Calculated properties

ZrTa2N (P4/nmm, No. 129) / DFT-r2SCAN / formation energy -0.94 eV/atom
Ga4SnSb2Se (I-42m, No. 121) / r²SCAN+rVV10 / formation energy -0.23 eV/atom
Zr2Mo3Al (P63/mmc) / DFT-r2SCAN / formation energy -0.27 eV/atom
Be3SiO5 (P-1, No. 2) / DFT-r2SCAN / formation energy -2.93 eV/atom
Ca3SbBO3 (P6_3/mmc, No. 194) / DFT-r2SCAN / formation energy -2.60 eV/atom
Sc2CO (Fd-3m, No. 227) / DFT-HSE06 / formation energy -2.02 eV/atom
NbV3O10 (I4/mmm, No. 139) / r²SCAN+rVV10 / formation energy -2.56 eV/atom
Zr7Ti2O9 (P-62m, No. 189) / r²SCAN+U / formation energy -2.86 eV/atom
Zn15In2P12 (C2/c, No. 15) / DFT-r2SCAN / formation energy -0.27 eV/atom
TaZn2Al (P4/mmm) / DFT-r2SCAN / formation energy -0.21 eV/atom
PdSb4O6 (Fd-3m, No. 227) / r²SCAN+rVV10 / formation energy -1.31 eV/atom
SrLa3LuSi3O13 (P2_1, No. 4) / DFT-r2SCAN / formation energy -3.55 eV/atom
FeGa2Al (P-421m) / DFT-r2SCAN / formation energy -0.15 eV/atom
Cu3Nb7O19 (C2, No. 5) / r²SCAN+U / formation energy -2.59 eV/atom
AuCd2Zn (Fm-3m, No. 225) / DFT-r2SCAN / formation energy -0.04 eV/atom
CuGe3Si (R-3m, No. 166) / DFT-r2SCAN / formation energy 0.01 eV/atom
In7SnO12 (R-3, No. 148) / DFT-r2SCAN / formation energy -1.78 eV/atom
TlBi2SbTe2I6 (C2) / r²SCAN+rVV10 / formation energy -0.41 eV/atom
GeVF8 (Pmna, No. 53) / r²SCAN+U+rVV10 / formation energy -2.76 eV/atom
SrPbSn2 (R-3m) / DFT-r2SCAN / formation energy -0.41 eV/atom
Ca2Th4P5 (P-3m1, No. 164) / DFT-r2SCAN / formation energy -1.55 eV/atom
Rb6BaSnNb6O21 (R3, No. 146) / DFT-r2SCAN / formation energy -2.67 eV/atom
Bi5Pd2Ge3Sb5O30 (C2) / r²SCAN+rVV10 / formation energy -1.50 eV/atom
Na4CoGa3O8 (R-3m, No. 166) / r²SCAN+rVV10 / formation energy -1.94 eV/atom